Within r²SCAN, amorphous SiLaAlOxNy (Si:La:Al = 60:25:15, O:N = 52:48) (remark: a learned potential made the glass) is found to have a zero-frequency dielectric constant of 12.531.